Simulation summary

## monoclinic ordered K0.4Na1.6O [C2/m, No. 12]
PBE0 results
bandgap calculated with the PBE0 hybrid functional: 3.72 eV

## SiNF [Pca21]
PBE0 results
bandgap calculated with the PBE0 hybrid functional: 7.84 eV

## cubic ClO4Rb [F-43m, No. 216]
PBE0 results
bandgap calculated with the PBE0 hybrid functional: 8.01 eV

## LiEuCl3 [R3c]
PBE0 results
bandgap calculated with the PBE0 hybrid functional: 4.56 eV

## monoclinic CaN4Si2Sr [P2_1, No. 4]
PBE0 results
bandgap calculated with the PBE0 hybrid functional: 5.64 eV

## orthorhombic AlF5Mn [Cmcm, No. 63]
PBE0 results
bandgap calculated with the PBE0 hybrid functional: 6.85 eV